Calculated properties

## InGaZnO₄ in a low-density amorphous state at 5.53 g/cm³, In atom (with a share of the trapped electrons; neighbours O at 2.17, 2.18, 2.18 and 2.24 Å; nearest metal Ga at 2.62 Å; 3.84 Å from the defect) at interstitial H (charge -1; as a hydroxyl; nearest metals Ga at 2.6 Å, Ga at 2.7 Å, Zn at 2.8 Å, In at 2.9 Å and In at 3.0 Å)
r2SCAN results
remark: such values missed their lab check, which had only other elements; a learned potential made the glass; metals trap two of the electrons, and in HSE06 such forms are almost never as stable as charge +1; includes a lasting rearrangement of the glass; the sign means little, as η is near 1
quadrupole coupling C_Q of ¹¹⁵In: 242 MHz
field-gradient asymmetry η: 0.97